DFT results

YSc5GaN7 [Cm] (+2.4% biaxial strain in the (001) plane, other dimensions held) was studied in GGA-PBEsol, where its direction-averaged in-plane stress σip (positive for tension) equals 10.47 GPa.